Computed values

- Q³ α-cristobalite SiO₂(101) surface (4.9 SiOH nm⁻²), band of the Hf-O stretch of O bonded to Hf and Ti (mixed with the Hf-O stretch of OH bonded to Hf; one mode per cell) at the reacting site after the step Hf-O-H* + Ti(OMe)4 → Hf-O-Ti(OMe)3* + MeOH (earlier: HfCl4 binds at O-H and loses Cl as HCl, then H2O replaces the grafted group's Cl with OH, releasing HCl (three times)), 1.6 nm² cell: rev-vdW-DF2 (remark: the product may have lower forms) mean length of the stretching bonds 2.087 Å